We ran DFT-PBEsol on Sr2MnO4 in I4/mmm (remark: not the ground state) and found that its calculated E_gap is 0.00 eV.
We ran SCAN on Sn₅MgO₆ in Cm, no. 8 (at 6 GPa) and found that its calculated E_gap is 0.30 eV.